Computed values

hybrid DFT (HSE06) predicts that Sb substituting for Ta in LaTa4O12 (Im-3m) (1 in 8) has a substitution energy of 5.82 eV.
DFT (r2SCAN) predicts that O substituting for C (next to 3 Hf and 3 Zr) in Hf3ZrC2N2 (R3m) (1 in 8) has a substitution energy of -2.89 eV.
optB88-vdW gives Bi substituting for Nb (site 1 of 2) in TaNb2N3 (P-3m1) (1 in 16) (remark: doubtful: it includes the strain energy of another functional's geometry) a substitution energy of 7.00 eV.
DFT-LDA predicts that Ti substituting for Cu in chalcopyrite CuAlS2 (I-42d) (1 in 8) (remark: doubtful: it includes the strain energy of another functional's geometry) has a substitution energy of 1.36 eV.
hybrid DFT (HSE06) gives a Zn$_{\mathrm{In}}$ center in Fr$_{2}$ScInBr$_{6}$ (No. 225) (substitution level 1/4) (remark: doubtful: it includes the strain energy of another functional's geometry) a substitution energy of 1.36 eV.
DFT (PBEsol) predicts that Ta substituting for Ni in B2 NiMn (Pm-3m) (1 in 16) has a substitution energy of 0.11 eV.
hybrid DFT (HSE06) gives an Ag$_{\mathrm{Cu}}$ center in Rh$_{3}$Cu (No. 139) (substitution level 1/8) a substitution energy of 1.03 eV.
hybrid DFT (HSE06) predicts that Pb substituting for Ag in AgCuSn (F-43m) (1 in 8) has a substitution energy of 0.04 eV.
hybrid DFT (HSE06) gives a Hg$_{\mathrm{Sb}}$ center in La$_{2}$CuSbS$_{5}$ (No. 46) (substitution level 1/4) a substitution energy of 2.35 eV.
DFT (r2SCAN) gives an In$_{\mathrm{Al}}$ center (site 2 of 2) in D022 tantalum trialuminide (No. 139) (substitution level 1/27) a substitution energy of 1.09 eV.
DFT (PBEsol) predicts that a Zn$_{\mathrm{Co}}$ center in CoAg (No. 166) (substitution level 1/16) has a substitution energy of -1.06 eV.
DFT (r2SCAN) predicts that a Cd$_{\mathrm{Mg}}$ center in Mg$_{3}$RhPd$_{2}$Ga$_{3}$ (No. 189) (substitution level 1/9) has a substitution energy of 0.65 eV.